We ran HSE06 on a neutral iron vacancy (VFe) in MgLa2FeO6 (R-3) (calculated in a cell of 40 atoms) and found that its average DOS within approximately ±0.4 eV of the Fermi level is 0.102 states/eV per atom, its spin polarisation of the electronic states near the Fermi level is -91.63 %, its total spin magnetic moment of the cell is 10 μB and its maximum site-projected spin moment is 2.771 μB.